DFT results

We ran r²SCAN on MgRuO4 [P2/c, no. 13] (remark: without scattering by spins) and found that its κL along a at room temperature (BTE, r2SCAN) is 6.56 W/m·K, its lattice thermal cond. κ_latt ∥ b (T = 300 K, r2SCAN, Boltzmann eq.) is 5.66 W/m·K, its κL,c(300 K) from DFT (r2SCAN) + phonon BTE is 13.15 W/m·K, its r2SCAN-BTE orientationally averaged lattice thermal conductivity at room temperature in the isotopically pure limit is 8.60 W/m·K and its κL along the highest-κ direction at room temperature (r2SCAN, BTE) is 13.20 W/m·K.